DFT results

Compound	Method	d$_{NN}$(Ir) at the step foot [Å]	Bader partial charge at the base of the step [e]	Absolute Hirshfeld spin magnetic moment at the base of the step [μB]
lone Pd adatom at a square-microfaceted A step on Ir(111)	r2SCAN+rVV10	2.62	0.04	0.00